Computed values

crystal; space group; case; method; mean density of states in a window of roughly ±0.4 eV centred on E_F [states/eV per atom]
tetragonal HfNi2Si2; I4/mmm; Mo-on-Ni substitution, on 1 of 10 sublattice sites; HSE; 0.366